Simulation summary

ZnGeN2 (zinc germanium dinitride) in P2_1/c, no. 14, +1% uniaxial strain along [100] | PBE | me*: 0.17 m_e
Ba6SiGeO10 in I-42m, no. 121, -0.5% biaxial strain in the (110) plane | r²SCAN | me*: 0.60 m_e
rock-salt burnt lime, at 0.5 GPa | PW91 | me*: 0.58 m_e [observed: CaO (phase not stated) at ambient pressure: electron mass 0.5 m_e (700 K, Hall mobility)]
Cd2Cl3Br in P-6m2, no. 187 | PBEsol | me*: 0.23 m_e
Fe2GeS2Se in Pc, no. 7, -0.8% uniaxial strain along [001] | PBEsol | me*: 1.16 m_e
WMoSSe3 in Cm, no. 8 | GFN1-xTB (tight binding) (remark: doubtful) | me*: 0.79 m_e
Cs3AuSe in P63/mmc | r²SCAN | me*: 0.59 m_e
MgInAlO4 in Imma, no. 74, +2% uniaxial strain along [001], other dimensions held | PBEsol | me*: 0.29 m_e